DFT results

uncovered (110) face of tungsten, surface W atom (bonded to H and 10 W, and to C of the adsorbate; level with the adsorbate-free surface's top heavy atom; one of 3 alike) beside reacted AlEt3 (split into C2H5Al (on W) and 2 × C2H5 (on W)), coverage 0.88 per nm² by RPBE ΔSCF on r²SCAN+rVV10 geometries (remark: its lab check passed, but had no case like this; other products may be lower) → Fermi-referenced W 4f7/2 XPS binding energy calibrated to a single measured peak 31.25 eV, W 4f7/2 chemical shift referenced to the substrate's own W 4f7/2 line -0.14 eV
C1 Si1 (#216), Te_Si at the ISF on the (111) plane, charge 0 by r²SCAN (VASP) (remark: not checked against measurements; the charge may not stay on the guest; a lower structure may be missing) → segregation energy at the site closest to the fault plane (negative = bound) 0.717 eV, minimum segregation energy among sites near the fault, negative if attractive 0.301 eV, change in the fault energy per 1% of sites (of the Si sites, estimated for a dilute random solution) 39.5 mJ/m²
gas-phase reaction Ru(C2H5)Cp(CO) + SiF(OH)(OSiH3)2 → RuH(OSiF(OSiH3)2)(C2H5)Cp(CO), second reactant: a molecular model of a silanol beside a fluoride; surface modeled: silica by ωB97M-V//ωB97X-D3(BJ) → Eckart tunneling correction factor for the highest transition state at 100 °C 2.5, Eckart tunneling correction factor for the highest transition state at 200 °C 1.7, Eckart tunneling correction factor for the highest transition state at 300 °C 1.5, Eckart tunneling correction factor for the highest transition state at 400 °C 1.3
amorphous gallium-zinc oxide (1:2 Ga:Zn), O atom (of a hydroxyl; neighbours Zn at 2.00 Å (which has 4 O), Zn at 2.06 Å (4 O), Zn at 2.08 Å (4 O); H at 0.970 Å; 0.97 Å from the defect) at interstitial H (charge -1; as a hydroxyl; nearest metals Zn at 2.4 Å, Ga at 2.5 Å, Zn at 2.5 Å, Zn at 2.5 Å and Ga at 3.0 Å) by HSE06 ΔSCF on r²SCAN geometries (remark: a learned potential made the glass; metals trap two of the electrons, and in HSE06 such forms are almost never as stable as charge +1; without the cell's charged background, about 0.2 eV higher per unit of positive charge) → oxygen 1s core-level binding energy minus its mean value in the film without defects 1.57 eV
N2H4 adsorbed on N/Ti-terminated TiN(100) by optB88-vdW//rev-vdW-DF2 (remark: the same calculation in rev-vdW-DF2 missed its lab check) → E_ad (negative = bound) -1.13 eV, formation energy relative to NH3(g) and H2(g) 0.75 eV
monoclinic ZrO2, complex of a vacant oxygen site and a fluorine dopant on an oxygen site, charge 0, spin 1/2, on the O site with 4 Zr at a mean 2.21 Å and the O site with 3 Zr at a mean 2.09 Å, about C1 symmetry, nucleus: Zr with 6 O at 2.06 to 2.26 Å, 3.34 Å from the atom with the most spin by DFT-HSE06 (remark: not checked against measurements) → ⁹¹Zr quadrupole coupling constant C_Q -33.6 MHz, EFG asymmetry parameter η 0.24
Ge(100)-(2×1):H with one H per dimer atom, etch step (*Ge)2(*GeH)GeH + HF(g) + NH3(g) → (*Ge)2(*GeH)GeF + H2(g) + NH3(g) (HF replacing H, with NH3 as the proton's relay), 1.28 nm² cell by HSE06-D3(BJ)//r²SCAN+rVV10 with a ωB97M-V cluster correction (remark: not checked against measurements) → simultaneous adsorption energy of both reactant molecules (below zero when bound) -0.89 eV, reaction energy ΔE_r (free reactants → free products) -0.29 eV, energy of reaction from infinitely separated reactants to surface-bound products prior to desorption -0.77 eV, total desorption energy of the two gaseous products 0.49 eV
t-Hf0.5Zr0.5O2 (101) slab in vacuum (P42/nmc, 6 cation layers), indexed on a 3.6 × 3.6 × 5.2 Å cell, Hf and Zr in alternate planes, bare, doped with 2 Gd for Hf and 1 O vacancy per 45 Å² cell, dopants in the second cation layer by PBEsol on r²SCAN+rVV10 geometries (remark: the same calculation in r2SCAN+rVV10 missed its lab check; the doped film is only metastable with the dopants in the middle) → energy change on dopant segregation from the film center (negative if energetically preferred) -0.482 eV per Gd
clean amorphous InGaZnO4, surface O atom (bonded to Zn and In, and to Si of the adsorbate; 0.9 Å below the adsorbate-free surface's top heavy atom) beside intact adsorbed SiH3(NiPr2), coverage 0.86 per nm² by r²SCAN on r²SCAN+rVV10 geometries (remark: one small patch, and a learned potential made the glass; partly dissociated, with a bond stretched by over 18%; at best metastable, as a reacted form is lower; a bond of the surface opens) → O Bader charge (ground state) -1.46 e, final-state partial charge on O from Bader analysis, including the charge of the core hole -0.88 e
the reaction Ir(EtCp)(cod)* → Ir(cyclo[CCH2CH2CHCHCH2CH2CH])(EtCp)* + H* on Si-terminated IrSi(011) (axes b < a < c), cod: 1,5-cyclooctadiene by RPBE//rev-vdW-DF2 (remark: the barrier may be too low, as DFT didn't follow the whole path; the barrier may be far too high, as the path may not begin at the reactant's lowest pose; the reactant is unbound in this method, so this means little) → barrier height from the adsorbed reactant to the transition state 0.09 eV
one oxygen atom introduced into the amorphous Ta50Si20N30 structure, in one cell, at the highest saddle of the easiest endless path, with nearby atoms Si 1.75, Ta 2.05, Ta 2.19, Ta 2.21 Å away, without zero-point energy by PBEsol on rescaled r²SCAN geometries (remark: not checked against measurements; for H in metallic glasses such barriers are mostly above the measured ones; a learned potential made the glass) → permeation activation energy (per atom, referenced to gas-phase triplet O2) -1.18 eV, energy barrier to diffusion E_diff 2.18 eV
ligand-exchange pathway from YCl3 + BH3 to YHCl2 + BH2Cl in the gas phase by ωB97X-D3(BJ) → r(Y–H) for the bond formed in the first product 1.97 Å, Y–H Mayer bond order in the first product (new bond) 0.95, Hirshfeld charge of Y in the first product 0.86 e
Si(111), with one H on each top Si atom, surface Si atom (bonded to 3 Si, and to O of the adsorbate; level with the adsorbate-free surface's top heavy atom) beside reacted acetic acid (turned into C2H5O2 (with H from the slab, on Si)), coverage 0.87 per nm² by r²SCAN ΔSCF on r²SCAN+rVV10 geometries (remark: other products may be lower) → silicon 2p3/2 ionisation energy referred to the adsorbate-free surface's vacuum level after calibration against a single measured line 104.77 eV, Si 2p3/2 chemical shift referenced to the substrate's own Si 2p3/2 line 0.78 eV, Si 2p3/2 initial-state shift vs. the substrate line 0.44 eV, final-state component of the Si 2p3/2 CLS (referenced to the substrate line) 0.34 eV
bare Mo(110), etch step Cl2(g) → 2 Cl (each on 3 Mo) (Cl2 breaking its Cl-Cl bond), 1.12 nm² cell by rev-vdW-DF2//r²SCAN+rVV10 (remark: not checked against measurements) → reaction energy from the separated reactants to the product -6.06 eV
polar Pca2₁ HfO2 containing Mg on 3.12% of cation sites together with compensating O-site vacancies on 1.56% of O sites, (001) film at -3% biaxial strain, one quasi-random Hf31MgO63 cell, uniform polarization reversal through the tetragonal structure by HSE06 on r²SCAN+rVV10 geometries → calculated E_g (at the transition state) 5.84 eV
the reaction CHOH* → COH* + H* on Si-terminated MnP-type RhSi(011) (axes b < a < c) by harmonic transition-state theory on rev-vdW-DF2 (remark: this method missed its lab check on barriers) → lg(k_fwd/s⁻¹) at 200 °C -0.4, lg(k_fwd/s⁻¹) at 300 °C 2.0, lg(k_fwd/s⁻¹) at 400 °C 3.7, lg(k_rev/s⁻¹) at 300 °C, site-normalised, unit coverages 7.9